Computed values

monoclinic La2YLuO6 [Pm] (using the La2YScO6 cell parameters) was studied in MS2, where its calculated band gap equals 3.31 eV.
orthorhombic Cd4Co6MoO16 [Fmm2] was studied in DFT (r2SCAN), where its magnetic moment equals 0.00 μB per atom.
monoclinic Mg4HfSiO8 [C2/m] (at 16 GPa) was studied in DFT (r2SCAN), where its electron effective mass equals 0.51 electron masses.
A sheet of LiBr (strained +3.2% along both in-plane axes) was studied in PET-OMat-S (machine-learned potential) (remark: without LO-TO splitting), where its highest zone-center phonon equals 311 cm⁻¹.
rutile TiO2 [P4_2/mnm] ((001) biaxial strain, ε = +0.5%) was studied in revPBE (remark: without LO-TO splitting), where its highest zone-center phonon equals 747 cm⁻¹. Experiment gives unstrained TiO2 (rutile, P42/mnm) a highest zone-centre phonon of 24.78 THz, or 826.6 cm⁻¹ (B2g mode, Raman scattering).
trigonal GaAl5PAs5 [P3m1] (under biaxial strain of -2.25% in the (0001) plane, other dimensions fixed) was studied in GFN1-xTB (tight binding), where its energy relative to the unstrained cell equals 10.56 meV/atom and its mean in-plane stress, positive in tension equals -4.605 GPa.
orthorhombic Mg2CdZn2Te5 [Imm2] (under biaxial strain of +1.5% in the (010) plane, other dimensions fixed) was studied in PET-MAD-S 1.6+D3(BJ) (machine-learned potential), where its energy relative to the unstrained cell equals 4.137 meV/atom and its mean in-plane stress, positive in tension equals 1.378 GPa.
PTaC2 [P3m1] was studied in DFT (LDA), where its density of states within about 0.4 eV of the Fermi level equals 0.210 states/eV per atom.
rhombohedral Au4InBi [R3] was studied in DFT (PBEsol), where its formation energy equals -0.08 eV per atom.
monoclinic NbPdSi2 [P2_1/m] (at 6 GPa) was studied in DFT (PBEsol), where its volume equals 14.4 Å³ per atom.
tetragonal Mn2Pt3Ni3 [P4mm] was studied in DFT (r2SCAN), where its magnetic moment equals 1.34 μB per atom.
Within SevenNet-0 (machine-learned potential), trigonal Ti2AgCu3 [P3m1] is found to have a volume of 14.8 Å³ per atom.